First-principles data

We ran DD-PBE0 on HSE06 geometries on the point defect Tc<sub>Si</sub> in Si (charge 0, spin 1/2, about D2d symmetry, nucleus: Si with 4 Si at 2.35 to 2.36 Å, 3.87 Å from the atom with the most spin, mean of 8 alike) and found that its Voronoi atomic spin population ρ is 0.004 electrons.
When subsurface C interstitial in Ta(110) (1.6 C atoms/nm², most stable site up to 2.15 Å deep) is calculated with rev-vdW-DF2, the height of C relative to the top atomic plane of the clean surface is -0.97 Å, the C–Ta nearest-neighbour distance is 2.03 Å and the net Bader charge of C is -1.79 e.
We ran DFT (PBEsol) on wurtzite GaN with 8.33% Y on the cation sublattice ((0001) film at 0% biaxial strain, one quasi-random Ga44Y4N48 cell, single domain) (remark: not checked against measurements) and found that its piezoelectric tensor component e<sub>33</sub> is 1.10 C/m2, its piezoelectric tensor component e<sub>31</sub> is -0.50 C/m2, its piezoelectric tensor component e<sub>15</sub> is -0.30 C/m2 and its e31,f is -0.87 C/m2.
When the ligand transfer Cl* + HCOOH → HCOO* + HCl, which hands HCOO to a top Zn atom (originally bonded to 4 Cl) on (100) face of ZnCl<sub>2</sub> in the δ phase (1.82 nm² cell) is calculated with RPBE//r2SCAN+rVV10 (remark: r2SCAN+rVV10 missed its lab check on barriers; a lower path may exist), the activation energy E<sub>a</sub>, referenced to the adsorbed state is 1.39 eV, the E<sub>TS</sub> − E<sub>separated</sub> reactants is 1.50 eV, the E<sub>TS</sub> − E<sub>products</sub>(ads) is 1.04 eV and the overall energy barrier, desorption included (largest energy rise from any state to any later state) is 1.50 eV.
We ran transition-state theory on HSE06-D3(BJ)//r2SCAN+rVV10 with a ωB97M-V cluster correction on the reaction SiH4(g) → SiH3* + H* (dissociative adsorption) at the two atoms of one dimer (bare Ge and bare Ge) on Ge(001)-(2×1):Cl surface, apart from the reacting sites (2.56 nm² cell) (remark: r2SCAN+rVV10 missed its lab check on barriers; the adsorbed state is at another site) and found that its log₁₀ of the first-order rate constant for reaction from the adsorbed state, in s⁻¹, at 300 °C is 5.7, its log₁₀ of the first-order rate constant for reaction from the adsorbed state, in s⁻¹, at 400 °C is 6.9 and its log₁₀ of the first-order rate constant for reaction from the adsorbed state, in s⁻¹, at 500 °C is 7.8.
When the bond-breaking step that turns adsorbed CH<sub>3</sub>CH into adsorbed CH<sub>2</sub>CH plus hydrogen adatom on Al/Co-terminated CoAl(110) is calculated with rev-vdW-DF2 (remark: not checked against measurements), the reaction energy E<sub>rxn</sub>, non-interacting separate adsorbates is -0.47 eV.
We ran LAK on r2SCAN geometries on an O atom (bonded to 1 In, 2 Ga and 1 Zn; to 1 In and 2 Ga without the defect; 3.50 Å from the defect) at interstitial H (charge +1; as a hydroxyl; nearest metals Zn at 2.5 Å, Zn at 2.5 Å, In at 2.5 Å, Ga at 2.8 Å and Ga at 2.8 Å) in a-InGaZnO (In:Ga:Zn = 4:2:3) (remark: such values missed their lab check; a learned potential made the glass) and found that its nuclear quadrupole coupling constant C_Q of ¹⁷O is 3.18 MHz.
We ran RPBE//r2SCAN+rVV10 on the reaction Ni(CO)* + 2 Cl* → NiCl2(CO)(g) at the added Ni atom (originally bonded to 4 Cl) on (10-14) NiCl<sub>2</sub> with one additional NiCl<sub>2</sub> unit (1.44 nm² cell) (remark: not checked against measurements; another spin state is close in energy; its electronic state is in doubt) and found that its E<sub>des</sub> of the etch product is 0.27 eV.
We ran HSE06-D3(BJ)//r2SCAN+rVV10 on the reaction Mg* + F* + CH3OH(g) → Mg(OCH3)* + HF(g) at a top Mg atom (originally bonded to 5 F) on (110) MgF<sub>2</sub> (1.58 nm² cell) (remark: not checked against measurements) and found that its reaction energy of the ligand's uptake is 0.59 eV.
We ran HSE06 hybrid DFT on Zr<sub>5</sub>Pd<sub>9</sub>P<sub>7</sub> [Amm2] (r2SCAN structure, axes a < c < b) and found that its ρ₀λ product along a (constant mean free path approximation) is 43.4 ×10⁻¹⁶ Ω m², its ρ₀λ product along b (constant mean free path approximation) is 81.8 ×10⁻¹⁶ Ω m², its resistivity–mean free path product for transport along c, constant-λ approximation is 47.0 ×10⁻¹⁶ Ω m² and its resistivity scaling figure of merit ρλ (constant-λ approximation, from orientation-averaged σ) is 53.0 ×10⁻¹⁶ Ω m².
When a Zn atom (bonded to 5 O; to 4 O without the defect; 2.65 Å from the defect) at interstitial H (charge -1; as a hydroxyl; nearest metals In at 2.5 Å, Zn at 2.7 Å, Zn at 2.7 Å, Zn at 2.7 Å and Zn at 2.7 Å) in a-InGaZnO (In:Ga:Zn = 1:1:4) is calculated with r2SCAN meta-GGA (remark: such values missed their lab check; a learned potential made the glass; metals trap two of the electrons, and in HSE06 such forms are almost never as stable as charge +1; includes a lasting rearrangement of the glass; the sign means little, as η is near 1), the ⁶⁷Zn C_Q is 17.2 MHz and the quadrupolar asymmetry parameter η<sub>Q</sub> is 0.95.
We ran r2SCAN-D4/SMD//B3LYP-D4 with no outer waters on the aqueous conversion of [Ti(C2H5NO2)(OH)3(H2O)2]⁺ (distorted octahedral, singlet, ligand bound by 1 carboxyl O, protonated at amine N) to [Ti(C2H4NO2)(OH)2(H2O)2]⁺ (octahedral, singlet, ligand bound by 1 amine N and 1 carboxyl O) (balanced by liquid water; ligand, in any protonation state: glycinate) (remark: not checked against measurements) and found that its change in standard Gibbs free energy at 25 °C is 10.0 kJ mol⁻¹.
We ran PBEsol ΔSCF on r2SCAN+rVV10 geometries on a Cl atom (in Cl3Hf; bonded to Hf) of reacted HfCl4 (split into Cl3Hf (on Co and Si) and Cl (on Co and Si)) on bare CoSi2(111), ending in a Si-Co-Si trilayer (coverage 0.91 per nm²) (remark: not checked against measurements; other products may be lower) and found that its BE(Cl 2p3/2) + Φ(adsorbate-free surface) − BE(Cl 2p3/2, Cl bonded to Hf in HfCl<sub>4</sub> gas) is -2.56 eV.
When gaseous MoMe2 (name: dimethylmolybdenum) is calculated with binary-encounter-Bethe (BEB) theory on Hartree-Fock orbitals with an ωB97M-V threshold (remark: not checked against measurements; Hartree-Fock's electronic state may differ from DFT's), the total electron ionization cross section at 8 eV is 0.0942 Å², the total electron ionization cross section at 10 eV is 0.412 Å², the total electron ionization cross section at 12 eV is 1.27 Å², the total electron ionization cross section at 15 eV is 2.80 Å², the total electron ionization cross section at 20 eV is 5.69 Å² and the total electron ionization cross section at 30 eV is 9.23 Å².
When tetrakis(dimethylamido)hafnium adsorbed on a full inhibitor layer of (dimethylamino)trimethylsilane (bound by SiMe3(NMe2) → SiC4H12N* + CH3*; 0.9 per nm²) on bare amorphous Al2O3 (1.11 nm² cell) is calculated with ωB97M-V//r2SCAN+rVV10 (remark: not checked against measurements; one patch of a glass that a learned potential made), the adsorption energy for molecular (undissociated) adsorption, negative if favourable is -1.24 eV.
When a Ga atom (with a share of the trapped electrons; neighbours O at 1.87, 1.92 and 1.96 Å; nearest metal Zn at 2.35 Å; 2.56 Å from the defect) at interstitial H (charge -1; as a hydroxyl; nearest metals Zn at 2.3 Å, Zn at 2.5 Å, Ga at 2.6 Å, Zn at 2.6 Å and Ga at 2.7 Å) in amorphous form of InGaZnO<sub>4</sub> is calculated with LAK on r2SCAN geometries (remark: such values missed their lab check; a learned potential made the glass; metals trap two of the electrons, and in HSE06 such forms are almost never as stable as charge +1), the ⁷¹Ga C_Q is -22.8 MHz and the quadrupolar asymmetry parameter η<sub>Q</sub> is 0.45.
We ran LAK on r2SCAN geometries on an O atom (bonded to 1 In and 3 Zn; 3.86 Å from the defect) at interstitial H (charge +1; as a hydroxyl; nearest metals In at 2.5 Å, In at 2.7 Å, In at 2.7 Å, Zn at 2.8 Å and Zn at 3.0 Å) in a-InGaZnO (In:Ga:Zn = 5:1:6) (remark: such values missed their lab check; a learned potential made the glass) and found that its nuclear quadrupole coupling constant C_Q of ¹⁷O is 2.79 MHz.
When ML NbOBr<sub>2</sub> (structure type: NbOI<sub>2</sub>) (at +4% strain along the halogen-bridged axis with the other axis held, relaxed from a polar start) is calculated with DFT (PBEsol) (remark: the same calculation in r2SCAN+rVV10 missed its lab check), the polar displacement of the metals along the metal-oxygen chain axis is 0.096 Å.
When Co_4 cluster on TiN(111) with F at 100% of the next-layer N sites (unreacted with the surface) is calculated with r2SCAN+rVV10 (remark: this method missed its lab check; rests on an intact structure that is metastable against reacting with the surface; an idealized termination), the energy of the heaped or upright form less the flat-lying form is -0.16 eV.
We ran transition-state theory on rev-vdW-DF2//r2SCAN+rVV10 on the reaction MoO2Cl2 → MoO2Cl* + Cl* at a full inhibitor layer of 2,2,6,6-tetramethyl-3,5-heptanedione (enol) (bound by Hthd → C11H19O2* + ½ H2; 1.3 per nm²), less one molecule per cell, on clean (110) facet of Mo (1.54 nm² cell, gas at 10 Pa) (remark: not checked against measurements; an upper limit; with estimated vibrations) and found that its log10 of the reaction probability at 400 °C is 0.0.
When a vacuum-separated HfO<sub>2</sub> (100) slab containing 6 cation planes and constructed from the non-centrosymmetric orthorhombic structure (space group Pca2_1) (polar axis c, with 3 H2O taken up on each face per 25 Å² cell) is calculated with r2SCAN on r2SCAN+rVV10 geometries (remark: the same calculation in r2SCAN+rVV10 missed its lab check), the γ<sub>surf</sub> (mean of both faces, relative to the crystal and free H2O at 0 K) is -0.54 J m-2 and the average adsorption energy E<sub>ads</sub> per H<sub>2</sub>O molecule, referenced to the clean slab (negative if favourable) is -1.178 eV.
When an O atom (bonded to 3 In; 2.53 Å from the defect) at interstitial H (charge -1; as H on metal; nearest metals In at 1.9 Å, In at 2.2 Å, In at 2.5 Å, In at 3.4 Å and In at 3.6 Å) in a-InGaZnO (In:Ga:Zn = 10:1:1) is calculated with LAK on r2SCAN geometries (remark: such values missed their lab check; a learned potential made the glass; usually not the lowest form at this charge; includes a lasting rearrangement of the glass), the nuclear quadrupole coupling constant C_Q of ¹⁷O is 5.12 MHz.
When the aqueous-phase ligand substitution step [Ru(H<sub>2</sub>O)<sub>6</sub>]²⁺ + C<sub>2</sub>H<sub>3</sub>N<sub>3</sub> ⇄ [Ru(C<sub>2</sub>H<sub>3</sub>N<sub>3</sub>)(H<sub>2</sub>O)<sub>5</sub>]²⁺ + H<sub>2</sub>O (ligand, in any protonation state: 1,2,4-triazole) is calculated with DLPNO-CCSD(T)/CBS//B3LYP-D4 plus ωB97M-V/SMD solvation with no outer waters (remark: the same calculation in ωB97M-V/SMD missed its lab check; the method's mean absolute error on like measurements is 9.5 log units), the log stability constant (log₁₀ K) at 25 °C is 8.1.
We ran DFT-LDA on polar orthorhombic (Pca21) HfO2 with La on 6.25% of the cation sites, Ce on 3.12% of the cation sites and compensating vacancies on 1.56% of the O sites (stress-free, one quasi-random Hf29La2CeO63 cell) (remark: not checked against measurements) and found that its polycrystalline bulk modulus in the Hill approximation is 221 GPa and its polycrystalline shear modulus in the Hill approximation is 104 GPa.